| crystal | space group | experimental value | functional | result |
|---|---|---|---|---|
| orthorhombic zinc indium oxide Zn16In2O19 | No. 71 | - | r2SCAN | density ρ 6.11 g/cm³; formation energy with respect to competing phases 77 meV/atom; atomisation energy per atom 3.81 eV atom⁻¹ |
| hexagonal cesium thorium arsenide Cs2Th2As3 | No. 187 | - | rev-vdW-DF2 | density ρ 5.80 g/cm³; formation energy with respect to competing phases 80 meV/atom; Fermi-level density of states 0.35 per eV per atom |
| cubic intermetallic LiNiAu6 | No. 225 | - | r2SCAN | density ρ 16.16 g/cm³; formation energy with respect to competing phases 50 meV/atom; atomisation energy per atom 3.48 eV atom⁻¹; Fermi-level density of states 0.39 per eV per atom |
| monoclinic intermetallic Co5Pt7 | No. 8 | - | r2SCAN | density ρ 16.70 g/cm³; formation energy with respect to competing phases 45 meV/atom; atomisation energy per atom 5.38 eV atom⁻¹; Fermi-level density of states 0.61 per eV per atom |
| Cs2Rb3Na2Ag8V5O20 | I222 | - | r²SCAN+rVV10 | density ρ 5.26 g/cm³; formation energy with respect to competing phases 26 meV/atom; atomisation energy per atom 4.62 eV atom⁻¹ |
| half-Heusler TiNiSn | - | density = 7.14 g/cm³ (AgAsMg type, powder, X-ray density) | r2SCAN | density ρ 7.27 g/cm³; formation energy with respect to competing phases -144 meV/atom; atomisation energy per atom 4.78 eV atom⁻¹ |
| orthorhombic AlB4C6N2 | No. 38 | - | r2SCAN | density ρ 2.01 g/cm³; formation energy with respect to competing phases 193 meV/atom; atomisation energy per atom 6.74 eV atom⁻¹ |
| tetragonal lanthanum aluminum nitride LaAlN2 | No. 129 | - | r²SCAN+rVV10 | density ρ 6.13 g/cm³; formation energy with respect to competing phases 97 meV/atom; atomisation energy per atom 5.95 eV atom⁻¹ |
| tetragonal intermetallic Ti2Ni4Pd5Zn | No. 123 | - | r2SCAN | density ρ 9.73 g/cm³; formation energy with respect to competing phases 59 meV/atom; atomisation energy per atom 4.60 eV atom⁻¹; Fermi-level density of states 0.61 per eV per atom |
| monoclinic molybdenum cobalt germanide Mo3CoGe8 | No. 12 | - | r2SCAN | density ρ 8.60 g/cm³; formation energy with respect to competing phases 177 meV/atom; atomisation energy per atom 4.34 eV atom⁻¹; Fermi-level density of states 0.28 per eV per atom |
| LuPd2 | I4/mmm | - | r2SCAN | density ρ 11.88 g/cm³; atomisation energy per atom 5.00 eV atom⁻¹; Fermi-level density of states 0.534 per eV per atom |
| orthorhombic palladium zirconium oxide PdZrO4 | No. 65 | - | r2SCAN | density ρ 6.15 g/cm³; formation energy with respect to competing phases 85 meV/atom; atomisation energy per atom 5.54 eV atom⁻¹ |
| pyrochlore Lu2V2O7 | No. 227 | - | r²SCAN+U | density ρ 7.71 g/cm³; formation energy with respect to competing phases 35 meV/atom |
| Y6ScMg22 | R3m | - | r2SCAN | density ρ 2.55 g/cm³; formation energy with respect to competing phases 35 meV/atom; atomisation energy per atom 2.34 eV atom⁻¹; Fermi-level density of states 0.70 per eV per atom |
| monoclinic RbB4CN3 | No. 15 | - | r2SCAN | density ρ 2.36 g/cm³; formation energy with respect to competing phases 0 meV/atom; atomisation energy per atom 6.27 eV atom⁻¹ |
| zeta′-Ag2Ga | - | - | r2SCAN | density ρ 9.42 g/cm³; formation energy with respect to competing phases 1 meV/atom; atomisation energy per atom 2.87 eV atom⁻¹; Fermi-level density of states 0.31 per eV per atom |
| monoclinic Cu12Zn6ZrGe5Se24 | No. 5 | - | HSE06 | density ρ 5.43 g/cm³; formation energy with respect to competing phases 26 meV/atom |
| monoclinic niobium phosphide NbP2 | No. 12 | density = 5.392 g/cm³ (X-ray) | r2SCAN | density ρ 5.33 g/cm³; formation energy with respect to competing phases -26 meV/atom; atomisation energy per atom 5.17 eV atom⁻¹; Fermi-level density of states 0.04 per eV per atom |
| corundum-type Mg4Nb2O9 | - | - | r2SCAN | density ρ 4.39 g/cm³; formation energy with respect to competing phases -16 meV/atom; atomisation energy per atom 6.02 eV atom⁻¹ |
| tetragonal Ge11Se20F4 | No. 81 | - | r²SCAN+rVV10 | density ρ 4.59 g/cm³; formation energy with respect to competing phases 12 meV/atom; atomisation energy per atom 3.54 eV atom⁻¹ |
| tetragonal magnesium iridium boride Mg2IrB2 | No. 127 | - | r2SCAN | density ρ 7.39 g/cm³; atomisation energy per atom 4.77 eV atom⁻¹; Fermi-level density of states 0.383 per eV per atom |
| triclinic Be4HgPo3Te2 | No. 1 | - | r2SCAN | density ρ 7.05 g/cm³; atomisation energy per atom 2.88 eV atom⁻¹ |
| tetragonal potassium aluminum selenide KAlSe2 | No. 140 | - | r2SCAN | density ρ 3.55 g/cm³; atomisation energy per atom 3.70 eV atom⁻¹ |
| tetragonal Mg4CrN4Se | No. 82 | - | r²SCAN+rVV10 | density ρ 3.44 g/cm³; formation energy with respect to competing phases 117 meV/atom; atomisation energy per atom 4.20 eV atom⁻¹ |